Computed values

According to r2SCAN with spin–orbit coupling, LaCuSi [P6_3/mmc] (after r2SCAN structural relaxation) has a (ρ₀λ)_a, constant mean free path of 31.3 ×10⁻¹⁶ Ω m², a (ρ₀λ)_c, constant mean free path of 76.5 ×10⁻¹⁶ Ω m² and a resistivity-mean free path product ρλ in the constant-λ approximation (from the orientationally averaged conductivity) of 39.0 ×10⁻¹⁶ Ω m². According to HSE06 on r2SCAN geometries, an O atom (bonded to 1 In, 1 Ga and 1 Zn; 3.27 Å from the defect) (the lower in coupling of 2 such) at an O vacancy (charge 0; the missing O was bonded to 1 In, 1 Ga and 2 Zn; nearest metals Zn at 1.4 Å, Zn at 1.7 Å, In at 2.3 Å, Ga at 2.7 Å and Ga at 3.1 Å) in a-InGaZnO4 (cooling rate 3 K/ps) (remark: such values missed their lab check; a learned potential made the glass; includes a lasting rearrangement of the glass) has an electric quadrupole coupling constant C_Q of the O-17 nucleus of 3.30 MHz. According to B2GP-PLYP-D3(BJ)//ωB97X-D3(BJ), gaseous MgH2 (name: magnesium dihydride) (remark: not checked against measurements) has a vertical IE of 9.67 eV and an AIE (cation is a loosely bound fragment complex) of 7.25 eV. At the RPBE//rev-vdW-DF2 level, the surface reaction MoBr(ads) + H(ads) → Mo(ads) + HBr(ads) on Mo(321) (remark: no saddle, and the path may rise further; the top lies below the separated reactants or products) shows a ΔE_max of the proposed path vs. separately adsorbed reactants of 2.00 eV. According to rev-vdW-DF2, the reaction Ni(EtCp)2(g) + Al(C2H5)3(g) → NiAl(s) + 2 cyclo[C(CHCH3)CHCHCHCH](g) + 3 C2H4(g) + 5/2 H2(g) (remark: this method missed its lab check, putting depositions too far uphill) has an electronic energy change of the reaction, ΔE of 2.78 eV, a Gibbs free energy of reaction at 200 °C and 1 bar partial pressure of each gas of -1.45 eV, a Gibbs free energy of reaction at 300 °C and 1 bar partial pressure of each gas of -2.19 eV and a Gibbs free energy of reaction at 400 °C and 1 bar partial pressure of each gas of -2.92 eV. According to optB86b-vdW, a 3-layer stack of GaS in AbbA CaaC AccA stacking (bottom-up stacking notation, uppercase anions) (remark: not checked against measurements) has a mean on-site electrostatic potential of layer 2 with respect to that of layer 1 (layers labeled from the bottom) of 22.7 mV and a mean on-site electrostatic potential of layer 3 with respect to that of layer 2 (layers labeled from the bottom) of -6.5 mV. At the r²SCAN level, an O atom (bonded to 4 Zn; 3.08 Å from the defect) at interstitial H (charge -1; as H on metal; nearest metals Zn at 1.6 Å, Zn at 2.7 Å, Zn at 2.8 Å, Zn at 3.0 Å and Zn at 3.2 Å) in a-GaZnO (Ga:Zn = 1:5) (remark: not checked against measurements; a learned potential made the glass; usually not the lowest form at this charge; includes a lasting rearrangement of the glass; without the cell's charged background, about 0.2 eV higher per unit of positive charge; with the core hole its sign may differ) shows an O 1s BE shift (initial state only) vs. mean O BE of the defect-free film of -0.28 eV and an initial-state chemical shift of the O 1s XPS binding energy from the same atom's defect-free value of -0.24 eV. According to r2SCAN molecular dynamics, one impact of a neutral 35 eV Ar atom on bare (-111)-oriented monoclinic HfO2 surface (incidence along the surface normal, impact parameter 0.80 Å with respect to O at 1.2 Å depth and 1.59 Å with respect to Hf at 1.2 Å depth, surface temperature 0 K, depth counted downward from the top host atom) (remark: one trajectory, not a mean) has a kinetic energy of the substrate at t = 337.8 fs of 10.21 eV. At the RPBE//rev-vdW-DF2 level, MoNF* + H* → MoN* + HF* on the Mo/N-terminated β-Mo2N(001) surface (remark: the saddle is only one stage's, and another may be higher; DFT didn't follow the whole path; the top lies below the separated reactants or products) shows an activation energy E_a (reference: reactants adsorbed separately) of 2.09 eV. At the RPBE-D3//r2SCAN+rVV10 level, atomic O adsorbed on a free monolayer of h-BN (surface coverage 0.74 /nm²) (remark: not checked against measurements) shows an E_ads (negative for stable adsorption) of -1.62 eV and an E_ad referenced to 0.5 O2 of 1.28 eV. At the PBE0-D3(BJ)/SMD//B3LYP-D4 level, the aqueous Si-Si cleavage reaction between HF and the SiH2(OH)-SiH(SiH3)2 cluster model of silicon (microsolvated by 3 extra waters, 1 mol/L etchant, associative route) (remark: this method missed its lab check) shows a ΔG of the reactant complex vs. separated reactants (25 °C) of 15.7 kJ mol⁻¹, a G_rel of the Si–F bond-forming, H-transfer transition state TS1 (25 °C, zero at separated reactants) of 57.5 kJ mol⁻¹, a free energy of intermediate 1 (adduct) at 25 °C with respect to the separated reactants of 48.2 kJ mol⁻¹, a ΔG(separated reactants → TS2) for Si–Si bond cleavage at 25 °C of 70.9 kJ mol⁻¹, a second-intermediate free energy referenced to the free reactants (bond broken, entering group bonded to the centre, 25 °C) of 54.8 kJ mol⁻¹ and a Gibbs free energy of TS3 (3 H transfers) relative to the separated reactants at 25 °C of 57.5 kJ mol⁻¹. According to HSE06-D3(BJ)//r2SCAN+rVV10, the reaction PH2(tBu) → C4H10P* + H* (by P-H scission, with the H going to the surface's N, opening one of the surface's Si-N bonds; PH2(tBu) = (tert-butyl)phosphine) on amorphous Si3N4 with surface densities of 4.3 NH2 and 4.3 NH per nm² (A = 1.16 nm² per cell) (remark: r2SCAN+rVV10 missed its lab check on barriers; its edge-sharing tetrahedra may be unusually reactive; one patch of a glass that a learned potential made; the slab has a lower form) has a transition-state energy relative to the adsorbed state of 1.70 eV and a transition-state energy relative to the separated reactants of 1.05 eV.